(CH3)3CNH2 on NH/Ru(0001) at a precoverage of 7.9 NH/nm², 1.02 nm² cell | r²SCAN+rVV10//rev-vdW-DF2 (remark: the same calculation in rev-vdW-DF2 missed its lab check on clean surfaces; the layer rearranges into a higher form than its reference, and a lower one may exist) | ΔE_ads (negative for stable adsorption) -1.12 eV | change in adsorption energy relative to the clean surface (positive = weaker binding) 0.53 eV